Formula; Theory; Remark; Result
Fm-3m SrTe(100) on Fm-3m PbTe(100); r2SCAN+rVV10; -; "work of separation 0.737 J/m2; shortest distance across the interface 3.30 angstrom; interface dipole potential -0.776 eV"
P4/nmm PrOI(001) on P42/mnm NiF2(100); r2SCAN+rVV10; -; "work of separation 0.174 J/m2; shortest distance across the interface 3.17 angstrom; interface dipole potential -0.192 eV"
Fm-3m Cu(100) on Pna21 ZnSiN2(010); r2SCAN+rVV10; this method failed a lab check: work of separation; work of separation 2.06 J/m2
P63/mcm Mn5Ge3(0001) on R-3m Bi2Se3(0001); r2SCAN+rVV10; this method failed a lab check: work of separation; work of separation 1.33 J/m2
inverse perovskite Ti3AlN(110) on top of rhombohedral BaTiF6(01-12); r2SCAN+rVV10; this method failed a lab check: work of separation; work of separation 2.09 J/m2
Fm-3m LiF(100) on F-43m ZnS(100), fit 2; r2SCAN+rVV10; -; "work of separation 0.442 J/m2; shortest distance across the interface 2.15 angstrom; interface dipole potential -1.11 eV"
Re(0001) coating on N-terminated Ta2N(0001); r2SCAN+rVV10; -; "work of separation 3.30 J/m2; work of adhesion W_ad (at most 2γ_metal) 3.30 J/m2; equilibrium wetting angle θ_eq 88.4 degrees; interfacial distance 1.44 angstrom"
Mn5Si3-type Ti5Si3(10-10) on top of orthorhombic Zn2SnO4(100) [spinel (110)]; r2SCAN+rVV10; this method failed a lab check: work of separation; work of separation 3.70 J/m2
orthorhombic BaPd(010) on top of tetragonal V8N(100); r2SCAN+rVV10; -; "work of separation 1.93 J/m2; shortest distance across the interface 2.42 angstrom; contact potential difference V_CPD -2.72 eV"
body-centered cubic W(100) on top of cubic ScPt3(100), coincidence cell 3; r2SCAN+rVV10; -; "work of separation 5.07 J/m2; shortest distance across the interface 2.49 angstrom; contact potential difference V_CPD -0.776 eV"
3C-Ag(111) on top of B3 AlSb(111)B, coincidence cell 2; r2SCAN+rVV10; this method failed a lab check: work of separation; work of separation 1.23 J/m2
Fm-3m SrO(100) on Immm CsS(011); r2SCAN+rVV10; -; "work of separation 0.283 J/m2; shortest distance across the interface 3.09 angstrom; interface dipole potential 0.849 eV"
SiO2(001) [P4_12_12] on top of chalcopyrite CuBS2(101); r2SCAN+rVV10; -; "work of separation 0.621 J/m2; shortest distance across the interface 1.37 angstrom; interface dipole potential -0.222 eV"
cubic CaTe(100) on top of cubic CdTe(110); r2SCAN+rVV10; -; "work of separation 0.439 J/m2; shortest distance across the interface 3.00 angstrom; interface dipole potential -0.839 eV"
vacancy-ordered double perovskite Cs2ZrCl6(111) on top of cubic Cs2TeCl6(111); r2SCAN+rVV10; -; "work of separation 0.311 J/m2; shortest distance across the interface 3.66 angstrom; interface dipole potential 0.0417 eV"
face-centered cubic Au(100) on top of cubic ZrC(100); r2SCAN+rVV10; -; "work of separation 2.45 J/m2; shortest distance across the interface 2.15 angstrom; contact potential difference V_CPD 1.01 eV"
cubic HfO2(110) on top of monoclinic NiWO4(120); r2SCAN+rVV10; -; "work of separation 2.03 J/m2; shortest distance across the interface 1.84 angstrom; interface dipole potential -1.40 eV"
Ni(001) coating on ScPO4(100); r2SCAN+rVV10; this method failed a lab check: a work of adhesion's change between two substrates; "work of separation 0.990 J/m2; work of adhesion W_ad (at most 2γ_metal) 0.995 J/m2; equilibrium wetting angle θ_eq 131 degrees"
P4/mbm KAlF4(001) on I-42d CuBS2(101); r2SCAN+rVV10; -; "work of separation 0.285 J/m2; shortest distance across the interface 2.18 angstrom; interface dipole potential -1.65 eV"
trigonal CaMg2N2(0001) on top of rhombohedral RbHoSe2(10-14); r2SCAN+rVV10; -; "work of separation 0.667 J/m2; shortest distance across the interface 2.19 angstrom; interface dipole potential -0.668 eV"
P63/mmc Ti3Al(0001) on R-3 CrI3(0001); r2SCAN+rVV10; this method failed a lab check: work of separation; work of separation 1.71 J/m2
cubic CdTe(110) on top of chalcopyrite CuInTe2(110); r2SCAN+rVV10; -; "work of separation 0.826 J/m2; shortest distance across the interface 2.56 angstrom; interface dipole potential -0.0727 eV"
Fm-3m NaCl(100) on R-3m TlErS2(0001); r2SCAN+rVV10; -; "work of separation 0.150 J/m2; shortest distance across the interface 3.20 angstrom; interface dipole potential -0.187 eV"
orthorhombic YAlO3(100) on top of cubic CdS(110); r2SCAN+rVV10; -; "work of separation 0.659 J/m2; shortest distance across the interface 2.21 angstrom; interface dipole potential -0.589 eV"
Fm-3m LiCl(100) on P4/mmm K2PdCl4(001); r2SCAN+rVV10; -; "work of separation 0.143 J/m2; shortest distance across the interface 3.19 angstrom; interface dipole potential 0.200 eV"
monoclinic Y2GeO5(20-1) on top of rhombohedral Y6WO12(10-11); r2SCAN+rVV10; -; "work of separation 1.82 J/m2; shortest distance across the interface 2.16 angstrom; interface dipole potential 2.00 eV"
hexagonal Ti(10-11) on top of rhombohedral MoS2(0001); r2SCAN+rVV10; this method failed a lab check: work of separation; work of separation 2.65 J/m2
hexagonal Hf(10-11) on top of monoclinic Pt6Si5(001), coincidence cell 2; r2SCAN+rVV10; -; "work of separation 4.77 J/m2; shortest distance across the interface 2.64 angstrom; contact potential difference V_CPD -1.11 eV"
cubic RuAl(110) on top of tetragonal CdGeAs2(101); r2SCAN+rVV10; this method failed a lab check: work of separation; work of separation 2.48 J/m2
hexagonal Ti(10-10) on top of cubic BAs(110), coincidence cell 3; r2SCAN+rVV10; this method failed a lab check: work of separation; work of separation 3.47 J/m2
cubic CaTe(100) on top of hexagonal PrBr3(11-20); r2SCAN+rVV10; -; "work of separation 0.151 J/m2; shortest distance across the interface 3.16 angstrom; interface dipole potential -0.272 eV"
F-43m GaP(110) on Cmc21 Zn2PN3(100); r2SCAN+rVV10; -; "work of separation 0.949 J/m2; shortest distance across the interface 1.75 angstrom; interface dipole potential 0.697 eV"